DFT results

formula & case & functional & remark & most stable charge state [e] \\
\hline
an extra Ni atom in hydrogenated amorphous silicon nitride (SiN:H) with 20% H & Fermi level at mid-gap & r2SCAN+rVV10 on r2SCAN geometries & not checked against measurements; the glass is a bond-switching model & 0.00 \\
Al_i in a-SiBCN:H (8% H) & E$_F$ = E$_g$/2 above the VBM & HSE06 on r2SCAN geometries & not checked against measurements; the glass is a bond-switching model; the guest binds to a flaw of the glass in some cells & 1 \\